Computed values

At the r2SCAN level, Hf2GeN (space group P63/mmc) shows a mass per unit volume of 12.15 g/cm^3, a ΔE vs. competing phases of 119 meV per atom, a cohesive energy per atom of 6.59 eV atom⁻¹ and a density of states at the Fermi level of 0.32 per eV per atom.
According to r2SCAN, RuGdO4 (space group C2/c, no. 15) has a site magnetic moment (max.) of 6.85 Bohr magnetons, a magnetization of 0.00 T and an energy change from FM to the most stable non-FM ordering of -25 meV per magnetic atom.
According to r2SCAN, a Sc5As2(110) slab (space group C2/c, no. 15) has a surface energy of 1.28 J/m².
At the r2SCAN level, the (102) surface of Pd8GaSn2 (space group P4/mmm) shows a surface energy of 1.41 J/m².
At the r2SCAN level, a Co2Fe8Si(001) slab (space group C2/m, no. 12) shows a surface energy of 2.52 J/m².
At the r2SCAN+rVV10, from the Fermi surface level, rock-salt LaTe (space group Fm-3m) shows a ⟨ωp⟩ of 5.08 eV.
According to HSE06, Rb2TeS4 (space group C2/m) has a calculated minimum vertical gap between the valence and conduction bands of 2.51 eV, a calculated Eg^SOC of 2.36 eV, a mass per unit volume of 3.31 g/cm^3 and a ΔE vs. competing phases of 39 meV per atom.
According to r2SCAN+rVV10, a PtSrSi(100) slab (space group P2_13, no. 198) has a surface energy of 1.44 J/m².